## Ta2MoS5Se, sheet
PBE results
remark: doubtful
ionisation energy: 5.81 eV